Computed values

When Br4 Li1 Mn1 Rb1 (P21/m, monoclinic) is calculated with r2SCAN + SOC, the magnetocrystalline anisotropy energy per unit volume is 0.025 MJ/m³ and the magneto-crystalline anisotropy energy E_MCA is 0.034 meV per magnetic atom.

When inverse perovskite Yb3SnO is calculated with r²SCAN, the Yb 5d orbital occupancy per atom is 1.5, the normalized first moment of the occupied Yb 5d projected density of states about EF is -3.46 eV, the Yb 4f orbital occupancy per atom is 13.8, the normalized first moment of the occupied Yb 4f projected density of states about EF is -0.27 eV, the Sn 5s orbital occupancy per atom is 1.1 and the normalized first moment of the occupied Sn 5s projected density of states about EF is -7.73 eV.